According to r2SCAN meta-GGA, Ta at the Σ13 (31-40)[0001] STGB in hcp Ru (on a Ru site at a distance of 0.9 Å from the grain boundary plane, 1 solute atom per 0.83 nm² of boundary) (remark: this method missed its lab check) has a segregation energy from a substitutional site in bulk Ru (negative if bound) of -0.42 eV.